| formula | space group | case | method | result |
|---|---|---|---|---|
| BiF3 | Pnma | -3% biaxial strain in the (001) plane | HSE06@PBE | calculated smallest direct gap 5.851 eV |
| FeTaS4 | P-6m2 | -3% biaxial strain in the (0001) plane | PBE+D3(BJ) | volume 16.5 Å³/atom |